Crystal  Symmetry  Method  Remark  Highest Γ-point phonon frequency [cm-1]
Al1 Ru4 Ta3  P4/mmm, No. 123  PBEsol  without LO-TO splitting  358